Simulation summary

AlB2PAs2 [Imm2, no. 44], (100) face, 8.8-Å-thick slab / hybrid DFT (HSE06) / calculated band gap 1.33 eV
TiAl3 (titanium trialuminide), (111) surface slab, ~9 Å thick, outermost Al replaced by Rh / DFT (PBEsol) / calculated band gap 0.00 eV